Calculated properties

## tetragonal Mg2Pd3 (P4/mmm)
DFT (r2SCAN) results
unscreened Drude plasma energy: 5.69 eV
minimum principal-axis bare plasma energy ħω_p,min: 4.47 eV
LSPR quality factor −ε′/ε″ (λ = 633 nm): 0.64
total solar absorptance of an opaque surface: 31 %
light transmittance τv of a 10 nm layer: 32 %
spectral width of the hyperbolic regime: 0.00 eV

## monoclinic Mg8RhPd2 (C2/m)
DFT (r2SCAN) results
unscreened Drude plasma energy: 5.60 eV
minimum principal-axis bare plasma energy ħω_p,min: 4.91 eV
lowest-energy plasmon: 11.98 eV
LSPR quality factor −ε′/ε″ (λ = 633 nm): 1.2
total solar absorptance of an opaque surface: 25 %
light transmittance τv of a 10 nm layer: 34 %

## Ca3PtIn5 (P-62m)
DFT (r2SCAN) results
unscreened Drude plasma energy: 4.01 eV
minimum principal-axis bare plasma energy ħω_p,min: 2.92 eV
lowest-energy plasmon: 11.78 eV
LSPR quality factor −ε′/ε″ (λ = 633 nm): 0.14
total solar absorptance of an opaque surface: 36 %
light transmittance τv of a 10 nm layer: 19 %

## tetragonal SrRu2P2 (I4/mmm)
DFT (r2SCAN) results
unscreened Drude plasma energy: 3.80 eV
minimum principal-axis bare plasma energy ħω_p,min: 3.38 eV
lowest-energy plasmon: 17.98 eV
total solar absorptance of an opaque surface: 55 %
light transmittance τv of a 10 nm layer: 36 %
spectral width of the hyperbolic regime: 0.00 eV

## cubic ScZrFeNi (F-43m)
DFT (r2SCAN) results
unscreened Drude plasma energy: 4.20 eV
lowest-energy plasmon: 13.91 eV
LSPR quality factor −ε′/ε″ (λ = 633 nm): 0.02
total solar absorptance of an opaque surface: 44 %
light transmittance τv of a 10 nm layer: 26 %
avg. Im ε_inter for λ from 800 to 2500 nm: 31

## monoclinic IrNb3S8 (C2/m)
r2SCAN+rVV10 results
unscreened Drude plasma energy: 2.55 eV
minimum principal-axis bare plasma energy ħω_p,min: 1.08 eV
lowest-energy plasmon: 21.58 eV
total solar absorptance of an opaque surface: 63 %
light transmittance τv of a 10 nm layer: 49 %
spectral width of the hyperbolic regime: 0.00 eV

## La2NiSn3 (Cm)
DFT (r2SCAN) results
unscreened Drude plasma energy: 1.76 eV
minimum principal-axis bare plasma energy ħω_p,min: 1.53 eV
lowest-energy plasmon: 13.00 eV
LSPR quality factor −ε′/ε″ (λ = 633 nm): 0.02
total solar absorptance of an opaque surface: 44 %
light transmittance τv of a 10 nm layer: 25 %

## tetragonal LaAl2Ge2 (I4/mmm)
DFT (r2SCAN) results
unscreened Drude plasma energy: 4.94 eV
minimum principal-axis bare plasma energy ħω_p,min: 4.08 eV
lowest-energy plasmon: 14.24 eV
total solar absorptance of an opaque surface: 41 %
light transmittance τv of a 10 nm layer: 15 %
spectral width of the hyperbolic regime: 0.00 eV